Calculated properties

| Formula | System | Theory | Remark | Surface energy σ (mean of both faces, relative to the crystal and free O2 at 0 K) [J/m2] | E$_{form}$ from bulk monoclinic P21/c and free molecular O$_{2}$ at 0 K [meV per cation] | Peroxide formation energy per added O, referenced to the clean slab and O$_{2}$ (negative = exothermic) [eV] | Vacuum-level difference ΔE$_{vac}$ between the two sides (absolute value) [eV] |
|---|---|---|---|---|---|---|---|
| substrate-free ZrO$_{2}$ film 5 cation layers thick, cut parallel to the (111) plane of the monoclinic P21/c crystal | 4 added O (peroxo) per side per 49 Å² cell | LDA on r²SCAN+rVV10 geometries | not checked against measurements | 1.53 | 473.2 | 0.012 | 0.00 |